Q: What does transition-state theory on r2SCAN+rVV10 give for the reaction Se-Se + HCl → Se-Cl + H-Se of one molecule with one Se-Se bond in GeSe2 in the amorphous state (one bond chosen as typical (2.35 Å), attacked Se coordinated by 1 Se and 1 Ge, leaving Se by 1 Se and 1 Ge, angle to the bond 96°) (remark: not checked against measurements; a learned potential made the glass; other bonds change too; the highest of 2 saddles; the attacked bond doesn't fully break; no tunnelling or back reaction)?
A: The base-10 logarithm of the ZPE-inclusive rate prefactor in s⁻¹ at 25 °C is 13.7, the intrinsic rate constant at 400 °C with the molecule in place at the bond (log10 of the value in s⁻¹) is 1.5, the log₁₀ of the pseudo-first-order rate constant per bond in s⁻¹, in equilibrium with gas at 1 bar and 400 °C is -3.8, the base-10 logarithm of the ZPE-inclusive rate prefactor in s⁻¹ at 400 °C is 13.2, the intrinsic rate constant at 900 °C with the molecule in place at the bond (log10 of the value in s⁻¹) is 6.4 and the log₁₀ of the pseudo-first-order rate constant per bond in s⁻¹, in equilibrium with gas at 1 bar and 900 °C is 0.6.